First-principles data

According to r2SCAN, the 119Sn Mössbauer effect in manganese indium tin sulfide (MnIn₄SnS₈) in #160 has an isomer shift against CaSnO3 or SnO2 (Sn) of 3.36 mm/s, a quadrupole splitting (Sn) of 0.11 mm/s, a field gradient Vzz (Sn) of -1.31 ×10²¹ V/m² and a field gradient's asymmetry (Sn) of 0.00.